* 4H-SiC (space group P6₃mc, hexagonal), iron replacing carbon, 4H structure, k-site C replaced by Fe, charge-neutral, relaxed to an off-site interstitial-plus-vacancy-type configuration, average over all directions: r2SCAN + T-matrix and Boltzmann transport (remark: this method missed its lab check; rough, as it's largely extrapolated to long waves) lattice thermal conductivity at 300 K (1e21 defects/cm³) 60.2 W/(m K)